Computed values

## H transfer to the surface (SiH2I2* → SiHI2* + H*) on the Si-terminated Mo3Si(110) slab with a preadsorbed Cl layer of 8.9 atoms nm⁻², surface cell area 1.35 nm²
optB88-vdW//rev-vdW-DF2 results
remark: not checked against measurements; it may split as it lands; the surface itself rearranges
reaction energy E_rxn, non-interacting separate adsorbates: 0.90 eV

## the third intermediate in the aqueous cleavage of the Si-N bond of Si(NH2)2(OH)-NH2 (a cluster model of silicon nitride) by HF with H3PO4, 3 further explicit waters, etchant at 1 mol/L, its parts already together, associative path; at this point: adduct
ωB97M-V/SMD//B3LYP-D4 results
Wiberg bond index of the Si–N bond to the leaving group: 0.48
intrinsic atomic orbital (IAO) charge on the Si center: 1.85 e
partial charge on the leaving nitrogen from intrinsic atomic orbital analysis: -0.77 e
new-bond Si–F Wiberg index: 0.58